compound	system	method	remark	¹⁷O quadrupole coupling constant (C_Q) [MHz]
amorphous phase of In-Ga-Zn-O with 10:1:1 cation stoichiometry	O atom (bonded to 3 In; to 3 In and 1 Zn without the defect; 4.00 Å from the defect) at interstitial H (charge +1; as a hydroxyl; nearest metals Ga at 2.4 Å, In at 2.6 Å, In at 2.9 Å, In at 3.1 Å and In at 3.3 Å)	HSE06 on r²SCAN geometries	such values missed their lab check; a learned potential made the glass; includes a lasting rearrangement of the glass	3.42
a-In-Ga-O (cation ratio In:Ga = 1:1)	O atom (bonded to 2 In and 1 Ga; 2.99 Å from the defect) at an O vacancy holding two H (charge +2; as one H on metal and a hydroxyl; the missing O was bonded to 1 In and 2 Ga; nearest metals Ga at 1.8 Å, Ga at 1.9 Å, In at 2.4 Å, Ga at 3.4 Å and In at 3.8 Å)	HSE06 on r²SCAN geometries	such values missed their lab check; a learned potential made the glass	5.87
InGaZnO4 (amorphous, quench rate = 270 K/ps)	O atom (bonded to 1 In and 2 Ga; 2.73 Å from the defect) at an O vacancy holding one H (charge +1; as H on metal; the missing O was bonded to 1 In, 1 Ga and 1 Zn; nearest metals Ga at 1.8 Å, Zn at 1.9 Å, In at 2.2 Å, Zn at 3.2 Å and Ga at 3.2 Å)	LAK on r²SCAN geometries	such values missed their lab check; a learned potential made the glass	4.88
amorphous phase of In-Ga-Zn-O with 1:1:4 cation stoichiometry	O atom (bonded to 3 In and 1 Zn at 2.05 to 2.16 Å), undefected host, quenched structure no. 4	HSE06 on r²SCAN geometries	such values missed their lab check; a learned potential made the glass	2.52